Q: What does r²SCAN+U give for Cs3Na2UCl9 (No. 164)?
A: The average Bader volume of Cs is 40.7 Å3, the average Bader volume of Na is 9.0 Å3, the average Bader volume of U is 18.8 Å3 and the average Bader volume of Cl is 35.8 Å3.